HSE gives InCrO3 (Pnma) (remark: not the ground state) a ΔHf of -1.9 eV atom⁻¹.
HISS gives the (100) surface plane of CdHg4SSe4 (I-4m2) (6.4 Å film) an ionization potential (IP) of 6.1 eV.
WC predicts that a titanium dopant on a cobalt site in L12-ordered CoPt3 (1 in 8) has a density of states N(E) averaged over approximately EF ± 0.4 eV of 1.294 states/eV per atom, a spin polarisation of the electronic states near the Fermi level of -41.04 %, a total spin magnetic moment of the cell of 18.76 μ_B and a highest spin moment of any atom of 1.970 μ_B.
LDA gives a neutral Zr-on-Cu antisite in ZrNi4Cu (F-43m) (24-atom cell, from the pure elements) (remark: doubtful: it includes the strain energy of another functional's geometry) an energy of formation of -1.0 eV.
GGA-PBEsol gives neutral antisite arsenic on the antimony sublattice in In6PAs3Sb2 (P-4m2) (24-atom cell, from the pure elements) an energy of formation of -0.3 eV.
r²SCAN predicts that a molybdenum dopant on a chromium site (8-fold site) in Cr5Ge3C (P63/mcm) (1 in 20) (remark: doubtful) has a density of states N(E) averaged over approximately EF ± 0.4 eV of 0.631 states/eV per atom, a spin polarisation of the electronic states near the Fermi level of 41.71 %, a total spin magnetic moment of the cell of 36.11 μ_B and a highest spin moment of any atom of 2.851 μ_B.
GGA-PBEsol gives neutral antisite aluminum on the molybdenum sublattice (next to 9 Al and 3 Pt) in Mo2PtAl9 (R3) (48-atom cell) (remark: doubtful: the average over energy may be far from the value at the Fermi level itself, and can even change the other way) a density of states N(E) averaged over approximately EF ± 0.4 eV of 0.334 states/eV per atom.
HSE12s gives a lead dopant on a molybdenum site (site 1 of 4) in TaMo3 (P4/mmm) (1 in 24) a density of states N(E) averaged over approximately EF ± 0.4 eV of 0.431 states/eV per atom.
r²SCAN predicts that a (10-10) film of TiCu2 (about 7 Å thick, with Ag for the outermost Cu) has a density of states N(E) averaged over approximately EF ± 0.2 eV of 0.927 states/eV per atom.
r²SCAN predicts that a neutral Se vacancy (next to 2 Cr and 1 V) in V2Cr2GaSe8 (Imm2) (26-atom cell) has a mean outward NN displacement Δr around the defect of 0.163 Å and a maximum atomic displacement in the host lattice of 0.224 Å.
HSE predicts that La6IrNi (P-1) has a density of states N(E) averaged over approximately EF ± 0.4 eV of 0.973 states/eV per atom.
HSE gives a neutral silicon monovacancy in Ni3ZnSi2 (P6/mmm) (36-atom cell) a density of states N(E) averaged over approximately EF ± 0.4 eV of 0.319 states/eV per atom.
EV93 gives Cs2SiH6 (P-3m1) a direction-averaged optical dielectric constant of 2.980, a long-wavelength refractive index n∞ averaged over polarisation directions of 1.726 and an extraordinary minus ordinary refractive index of -0.100.
GAM gives the (010) surface plane of Ag2Au2AsF (Fdd2) (3.6 Å film) (remark: doubtful: it includes the strain energy of another functional's geometry) a γ_surf of 0.2 J/m2.
HSE predicts that a neutral native sulfur interstitial in SrLaAsS (R3m) (28-atom cell, from the pure elements) (remark: doubtful: it includes the strain energy of another functional's geometry) has an energy of formation of 0.6 eV.
HLE17 gives neutral antisite tellurium on the platinum sublattice in PtPd2Te3Se3 (P3m1) (36-atom cell) a density of states N(E) averaged over approximately EF ± 0.4 eV of 0.443 states/eV per atom.
HSE predicts that TiRu5Si4 (P4/mmm) has a calculated bandgap energy of 0.0 eV.
PET-OMAD-S (machine-learned potential) predicts that an aluminum dopant on a boron site in ditungsten boride (I4/mcm) (1 in 8) has an energy of substitution of 2.0 eV.
optB86b-vdW gives CdIn7Se8 (Cm) (far pair) a calculated gap between the highest occupied and lowest unoccupied levels of 0.000 eV.
HISS gives a thin (110)-oriented layer of MgZrZn2 (about 9 Å thick, with Ag for the outermost Mg) a calculated bandgap energy of 0.0 eV.
LDA gives Cd2BiSbO6 (R3) a ΔHf of -1.3 eV atom⁻¹.
N12-SX gives the (100) surface of K4AgCl5 (I4) (9.5 Å film) a calculated bandgap energy of 4.3 eV.
GGA-PBEsol predicts that an aluminum dopant on a magnesium site in MgZn3Si2O8 (Imm2) (1 in 4) has an energy of substitution of 1.5 eV.
GGA-PBEsol gives a thin (001)-oriented layer of ZrWSi (about 8 Å thick (on the ordered crystal's own axes), with Hf for the outermost Zr) an avg. NN distance rNN of 2.583 Å, a thickness d from the bottommost to the topmost atom of 6.439 Å and a nearest-neighbor distance between a substituted site and the rest of the film of 2.732 Å.